{"formula": "Ba2MgGa2P4", "sg": "C2/m, monoclinic", "case": "at 300 kelvin", "xc": "r²SCAN", "50% thermal conductivity accumulation frequency [cm⁻¹]": 43, "90% thermal conductivity accumulation frequency [cm⁻¹]": 166}
{"formula": "LaHfNbO6", "sg": "P-31c, trigonal", "case": "at 600 kelvin", "xc": "r²SCAN", "50% thermal conductivity accumulation frequency [cm⁻¹]": 51, "90% thermal conductivity accumulation frequency [cm⁻¹]": 198}
{"formula": "CaY2O4", "sg": "Fd-3m", "case": "at 600 K", "xc": "r²SCAN", "50% thermal conductivity accumulation frequency [cm⁻¹]": 60, "90% thermal conductivity accumulation frequency [cm⁻¹]": 153}
{"formula": "BaSr5O6", "sg": "C2/m, monoclinic", "case": "at 300 kelvin", "xc": "r²SCAN", "50% thermal conductivity accumulation frequency [cm⁻¹]": 47, "90% thermal conductivity accumulation frequency [cm⁻¹]": 148}